trigonal PtCs₂F₆ (P3̄m1) by DFT-r2SCAN → single-axis rms displacement u_rms (Cs, 298 K) 0.140 Å, single-axis rms displacement u_rms (Pt, 298 K) 0.115 Å, single-axis rms displacement u_rms (F, 298 K) 0.154 Å
rhombohedral Sr₃SF₃ (R3̄) by DFT-r2SCAN → single-axis rms displacement u_rms (Sr, 298 K) 0.093 Å, single-axis rms displacement u_rms (S, 298 K) 0.093 Å, single-axis rms displacement u_rms (F, 298 K) 0.112 Å
trigonal MnLa₆Ge₂S₁₄ (P3) by DFT-r2SCAN → single-axis rms displacement u_rms (La, 298 K) 0.088 Å, single-axis rms displacement u_rms (Mn, 298 K) 0.109 Å, single-axis rms displacement u_rms (Ge, 298 K) 0.086 Å, single-axis rms displacement u_rms (S, 298 K) 0.095 Å
orthorhombic ScSr₃P₃ (Pnma) by r2SCAN+rVV10 → single-axis rms displacement u_rms (Sr, 298 K) 0.103 Å, single-axis rms displacement u_rms (Sc, 298 K) 0.090 Å, single-axis rms displacement u_rms (P, 298 K) 0.099 Å
hexagonal NiZr₅Sb₃ (P6₃/mcm) by DFT-r2SCAN → single-axis rms displacement u_rms (Zr, 298 K) 0.071 Å, single-axis rms displacement u_rms (Ni, 298 K) 0.089 Å, single-axis rms displacement u_rms (Sb, 298 K) 0.070 Å
tetragonal In₂Te₅ (I4/m) by r2SCAN+rVV10 → single-axis rms displacement u_rms (In, 298 K) 0.132 Å, single-axis rms displacement u_rms (Te, 298 K) 0.127 Å
tetragonal CsNiC₂N₂Br (I4/mmm) by DFT-r2SCAN → single-axis rms displacement u_rms (Cs, 298 K) 0.241 Å, single-axis rms displacement u_rms (Ni, 298 K) 0.115 Å, single-axis rms displacement u_rms (C, 298 K) 0.125 Å, single-axis rms displacement u_rms (N, 298 K) 0.141 Å, single-axis rms displacement u_rms (Br, 298 K) 0.150 Å
Cr2VSe4 (C2/m) by DFT-r2SCAN → single-axis rms displacement u_rms (Cr, 298 K) 0.080 Å, single-axis rms displacement u_rms (V, 298 K) 0.082 Å, single-axis rms displacement u_rms (Se, 298 K) 0.080 Å
orthorhombic SnLa₂O₂S₃ (Pnma) by DFT-r2SCAN → single-axis rms displacement u_rms (La, 298 K) 0.078 Å, single-axis rms displacement u_rms (Sn, 298 K) 0.094 Å, single-axis rms displacement u_rms (O, 298 K) 0.086 Å, single-axis rms displacement u_rms (S, 298 K) 0.118 Å
monoclinic MgH₂Se₂O₈ (P2₁/c) by DFT-r2SCAN → single-axis rms displacement u_rms (Mg, 298 K) 0.101 Å, single-axis rms displacement u_rms (H, 298 K) 0.182 Å, single-axis rms displacement u_rms (Se, 298 K) 0.097 Å, single-axis rms displacement u_rms (O, 298 K) 0.131 Å
monoclinic PtSiSb (P2₁/c) by DFT-r2SCAN → single-axis rms displacement u_rms (Pt, 298 K) 0.060 Å, single-axis rms displacement u_rms (Si, 298 K) 0.071 Å, single-axis rms displacement u_rms (Sb, 298 K) 0.066 Å
trigonal BiGeTe₃ (P3̄1m) by r2SCAN+rVV10 → single-axis rms displacement u_rms (Bi, 298 K) 0.141 Å, single-axis rms displacement u_rms (Ge, 298 K) 0.126 Å, single-axis rms displacement u_rms (Te, 298 K) 0.134 Å
hexagonal WNa₆P₄ (P6₃mc) by DFT-r2SCAN → single-axis rms displacement u_rms (Na, 298 K) 0.145 Å, single-axis rms displacement u_rms (W, 298 K) 0.090 Å, single-axis rms displacement u_rms (P, 298 K) 0.115 Å
rhombohedral InAsO₃ (R3m) by DFT-r2SCAN → single-axis rms displacement u_rms (In, 298 K) 0.085 Å, single-axis rms displacement u_rms (As, 298 K) 0.097 Å, single-axis rms displacement u_rms (O, 298 K) 0.112 Å
Na4Al3Si3O12 (P-43n) by DFT-r2SCAN → single-axis rms displacement u_rms (Na, 298 K) 0.138 Å, single-axis rms displacement u_rms (Al, 298 K) 0.079 Å, single-axis rms displacement u_rms (Si, 298 K) 0.076 Å, single-axis rms displacement u_rms (O, 298 K) 0.102 Å
CuHg2BSe4 (I-4) by DFT-r2SCAN → single-axis rms displacement u_rms (Cu, 298 K) 0.134 Å, single-axis rms displacement u_rms (Hg, 298 K) 0.163 Å, single-axis rms displacement u_rms (B, 298 K) 0.098 Å, single-axis rms displacement u_rms (Se, 298 K) 0.107 Å